Compound, Case, Method, Remark, Result
RhCl₂ on Al/Rh-terminated RhAl(110) with 6.9 preadsorbed Al(CH₃) per nm², periodic surface cell of 1.01 square nanometres, RPBE//rev-vdW-DF2, "the same calculation in rev-vdW-DF2 missed its lab check on clean surfaces; an adsorbed state may be short-lived; only a state on top of the layer, and a chemisorbed one may have been missed", "formation energy (reference species: Rh(s), HCl(g), H₂(g)) 2.54 eV"
AlH adsorbed on Al-terminated D023-ZrAl₃(110), -, optB88-vdW//rev-vdW-DF2, the same calculation in rev-vdW-DF2 missed its lab check, energy of formation from Al(s) and H₂(g) -0.09 eV
Ni(EtCp) adsorbed on Al-terminated Ni2Al3(10-11), -, RPBE//rev-vdW-DF2, the same calculation in rev-vdW-DF2 missed its lab check, "formation energy (reference species: Ni(s), CH₄(g), H₂(g)) 6.23 eV"
oxygen interstitial (O_i) in a-In-Ga-Zn-O with In:Ga:Zn = 3:1:1, "at a site where it rests at charge 0 as a peroxide ion, with O bonded to Zn at 2.00 Å, In at 2.19 Å, In at 2.21 Å, and O bonded to In at 2.33 Å, In at 2.42 Å, Zn at 2.50 Å, In at 2.55 Å, Fermi level at the conduction band minimum, against ½O2", DD-PBE0, "a learned potential made the glass; not checked against measurements, and a related check on crystals missed; one site in one model; includes a lasting rearrangement of the glass", energy of formation for charge state -2 -1.10 eV
CH₃CH₂O adsorbed on a (0001) ruthenium surface already carrying 2.5 acetylacetonate groups per square nanometer, "1.59 nm² cell, acac: acetylacetonate", RPBE//rev-vdW-DF2, the same calculation in rev-vdW-DF2 missed its lab check on clean surfaces; an adsorbed state may be short-lived, "reaction energy to form it from the gases CH₄, H₂O and H₂ 2.29 eV"
SiH₃SiHSiH₃ adsorbate on Si-terminated NiSi₂(111) bearing 15.6 Ni atoms nm⁻², periodic surface cell of 1.15 square nanometres, optB88-vdW//rev-vdW-DF2, the same calculation in rev-vdW-DF2 missed its lab check on clean surfaces; the surface itself rearranges; an adsorbate has partly split; an adsorbed state may be short-lived, "energy of formation from SiH₄(g) and H₂(g) -2.07 eV; E_ads − E_ads(clean surface), positive if weaker -1.19 eV"
Si atom adsorbed on Rh(211) at a Si precoverage of 3.7 nm⁻², periodic surface cell of 1.07 square nanometres, rev-vdW-DF2, this method missed its lab check on clean surfaces, "energy of formation from SiH₄(g) and H₂(g) -1.83 eV; E_ads − E_ads(clean surface), positive if weaker 0.63 eV"
"SiHI₂* on TiSi₂(131) (C54 phase, Si/Ti termination, cell with a < b < c)", -, r2SCAN+rVV10//rev-vdW-DF2, "the same calculation in rev-vdW-DF2 missed its lab check; some starts fell apart, so it may be short-lived", "reaction energy to form it from the gases HI, SiH₄ and H₂ -3.91 eV"